[HISS] rhombohedral KYSe₂ (potassium yttrium selenide) (R-3m, No. 166): calculated energy gap = 3.2 eV
[r2SCAN+D3(BJ)-ATM] orthorhombic ordered Si₀.₅Ge₀.₅Cl₂ (Pmn2₁, No. 31): mixing energy relative to SiCl₂ and GeCl₂ in the Pnma structure = 0.269 meV per atom
[Tersoff (force field)] rhombohedral ordered Ge₀.₂₅Si₀.₇₅ (R-3, No. 148), uniaxially strained by +0.5% along [0001]: E_strain = 0.167 meV per atom, uniaxial stress (+ tensile, − compressive) = 0.562 GPa
[GGA-PBEsol] tetragonal AlO₂SY (P4mm, No. 99): calculated energy gap = 3.4 eV